Simulation summary

r2SCAN+rVV10 predicts that the (11-20) surface of In3GaN3As (space group P3m1) (3.6 Å film) (remark: doubtful: it includes the strain energy of another functional's geometry) has a γ_surf of 0.6 J m⁻².
PBEsol predicts that a (11-20) slab of rhombohedral AgSbTe2 (6.4 Å film) has a γ_surf of 0.5 J m⁻².
LDA predicts that a (10-10) slab of MoP (space group P6_3/mmc) (11.1 Å film) (remark: doubtful: it includes the strain energy of another functional's geometry) has a γ_surf of 1.8 J m⁻².
MACE-MPA-0 (machine-learned potential) gives a (11-20) slab of AlWN2 (space group P3m1) (5.9 Å film) a γ_surf of 1.5 J m⁻².
PBEsol gives a (11-20) slab of IrRu (space group P-6m2) (9.5 Å film) a γ_surf of 3.8 J m⁻².
EAM (force field) gives a (110) slab of L10 NiFe (space group P4/mmm) (8.7 Å film) a γ_surf of 1.9 J m⁻².
r2SCAN gives a (110) slab of CuMnAl2 (space group P4/mmm) (5.9 Å film) (remark: doubtful: it includes the strain energy of another functional's geometry) a γ_surf of 1.5 J m⁻².
WC gives a (010) slab of ordered RuP0.5As0.5 (space group Pmn2_1) (16.9 Å film) (remark: doubtful: it includes the strain energy of another functional's geometry) a γ_surf of 2.1 J m⁻².
PBE predicts that a (001) slab of gamma-AlLiO2 (4.7 Å film) (remark: doubtful: it includes the strain energy of another functional's geometry) has a γ_surf of 1.6 J m⁻².
vdW-DF-cx predicts that a (10-10) slab of wurtzite GaN (11.0 Å film) has a γ_surf of 1.9 J m⁻².
PBE gives the (100) surface of LaSbTe (space group P4/nmm) (10.9 Å film) (remark: doubtful: it includes the strain energy of another functional's geometry) a γ_surf of 0.8 J m⁻².
PET-OMat-S (machine-learned potential) gives a (010) slab of PdTiSi2 (space group P2_1/m) (7.0 Å film) a γ_surf of 1.3 J m⁻².
MACE-MPA-0 (machine-learned potential) gives the (110) surface of TiVSi4 (space group F222) (8.1 Å film) a γ_surf of 2.3 J m⁻².
AM05 predicts that a (11-20) slab of alpha-alane (AlH3) (11.2 Å film) (remark: doubtful: it includes the strain energy of another functional's geometry) has a γ_surf of 0.6 J m⁻².
WC predicts that the (010) surface of Ge2Sc2SeTe4 (space group Cm) (5.8 Å film) (remark: doubtful: it includes the strain energy of another functional's geometry) has a γ_surf of 0.2 J m⁻².
MACE-MPA-0 (machine-learned potential) predicts that a (100) slab of NiPdGe2 (space group Pmn2_1) (5.3 Å film) has a γ_surf of 1.1 J m⁻².
r2SCAN gives the (010) surface of AgCuAl (space group Imm2) (4.8 Å film) (remark: doubtful: it includes the strain energy of another functional's geometry) a γ_surf of 1.4 J m⁻².
MACE-MPA-0 (machine-learned potential) predicts that a (110) slab of B2 WTa (11.5 Å film) has a γ_surf of 3.0 J m⁻².
PBE+D3(BJ) gives a (110) slab of GaLiO2 (space group P4/mmm) (4.2 Å film) a γ_surf of 0.7 J m⁻².
LDA predicts that a (110) slab of TlCsClI (space group P4mm) (3.5 Å film) (remark: doubtful: it includes the strain energy of another functional's geometry) has a γ_surf of 0.2 J m⁻².
vdW-DF-C09 gives a (010) slab of TaLaO4 (space group P2/c) (17.0 Å film) a γ_surf of 0.9 J m⁻².
PBE predicts that a (11-20) slab of TaTiCN (space group R3m) (6.1 Å film) (remark: doubtful: it includes the strain energy of another functional's geometry) has a γ_surf of 3.1 J m⁻².
EAM (force field) predicts that a (0001) slab of 4H-Ag (7.3 Å film) has a γ_surf of 0.6 J m⁻². As measured, Ag (Fm-3m) has a mean surface energy of 1.13 J/m² (solid-vapor interface).
LDA predicts that a (11-20) slab of ordered Cd0.2Zn0.8S (space group R3m) (3.8 Å film) (remark: doubtful: it includes the strain energy of another functional's geometry) has a γ_surf of 0.6 J m⁻².